Computed values

Compound, Functional, Remark, Vacancy formation energy of Ag [eV], E_f(Ag_i) [eV]
silver self-diffusion along the Σ9 (221) symmetric grain boundary ([11̄0] tilt axis) in fcc silver, GGA-PBEsol, the same calculation in r2SCAN missed its lab check, 0.60, 0.93